Computed values

r2SCAN gives TaVGa in Cmcm, orthorhombic a net magnetization of 0.00 Bohr magnetons per atom.
r2SCAN+U predicts that TaWO₅ in C2/c, monoclinic has a net magnetization of 0.00 Bohr magnetons per atom.